Simulation summary

When Cr3Si5B in Pmmm is calculated with DFT-r2SCAN, the bulk modulus B is 217 GPa.
We ran r²SCAN+rVV10 on NaAl2SnP3 in R3m and found that its bulk modulus B is 52 GPa.
When Nb3F7 in I4/mmm is calculated with r²SCAN+rVV10, the bulk modulus B is 40 GPa.
We ran r²SCAN+rVV10 on KLa3Te4 in P63/mmc and found that its bulk modulus B is 39 GPa.
We ran DFT-r2SCAN on strontium magnesium oxide (SrMgO2) in #62 and found that its bulk modulus B is 66 GPa.
When Pd16BeBi7 intermetallic in #2 is calculated with DFT-r2SCAN, the bulk modulus B is 113 GPa.
When Al8Ge2Pd4Rh5Ru in #119 is calculated with DFT-r2SCAN, the bulk modulus B is 152 GPa.
When C12Hf6KO6RbTi9 in #188 is calculated with DFT-r2SCAN, the bulk modulus B is 161 GPa.
We ran DFT-r2SCAN on perovskite O3PrTi and found that its bulk modulus B is 177 GPa.
We ran DFT-r2SCAN on tantalum germanide (TaGe) in #198 and found that its bulk modulus B is 188 GPa.
When cesium thorium zirconium nitride (CsTh2Zr3N6) in #164 is calculated with r²SCAN+rVV10, the bulk modulus B is 154 GPa.
We ran DFT-r2SCAN on cesium copper zirconium sulfide (CsCuZrS3) in #63 and found that its bulk modulus B is 44 GPa.
We ran r²SCAN+rVV10 on Cl6CsNi3Si3Y6 in #189 and found that its bulk modulus B is 30 GPa.
We ran DFT-r2SCAN on manganese iron germanide (MnFeGe) in #62 and found that its bulk modulus B is 139 GPa.
When CsIr2P2 in I4/mmm is calculated with r²SCAN+rVV10, the bulk modulus B is 76 GPa.
We ran DFT-r2SCAN on Na4CaCr3O12 in Ia-3 and found that its bulk modulus B is 48 GPa.